Task: estimate the DFT-LDA result for Si-site Pd in Fe2Si (space group P-3m1) (sublattice concentration 1/12).
Answer: density of states within about 0.4 eV of the Fermi level 0.882 states/eV per atom, spin polarisation near the Fermi level 7.65 %, net spin moment of the cell 24.97 μB and largest spin moment on one atom 2.399 μB

Task: estimate the DFT (PBEsol) result for In2AlPSb2 (space group I-4m2).
Answer: elastic constant C33 77.39 GPa, elastic constant C44 33.91 GPa, Poisson's ratio (Hill average) 0.285, Vickers hardness (empirical estimate) 4.020 GPa, longitudinal speed of sound in a polycrystal 4.218 km/s and transverse speed of sound in a polycrystal 2.312 km/s

Q: What does DFT (PBEsol) give for ordered CdSe0.125Te0.875 (space group Pmm2)?
A: The hole mass (harmonic mean over directions) is 0.132 m_e and the median energy of the optical transitions is 4.037 eV.

Q: What does DFT-LDA give for the (11-20) surface of Ni3CuAl3 (space group R3m) (6.7 Å film)?
A: The density of states within about 0.2 eV of the Fermi level is 1.115 states/eV per atom.

Task: estimate the r2SCAN meta-GGA result for Au7Ag5 (space group C2/m).
Answer: volume 17.4 Å³ per atom

Q: What does HSE12+SOC give for the (100) surface of YCu2Zn (space group Pnma) (3.4 Å film)?
A: The theoretical band gap is 0.00 eV.

Task: estimate the PET-OMat-S (machine-learned potential) result for the (11-20) surface of Zr2Ti2CN3 (space group R3m) (6.3 Å thin film).
Answer: surface energy 2.55 J/m²

Task: estimate the LAK result for RbCdInIBr5 (space group P1) (remark: doubtful: it includes the strain energy of another functional's geometry).
Answer: formation energy -1.39 eV per atom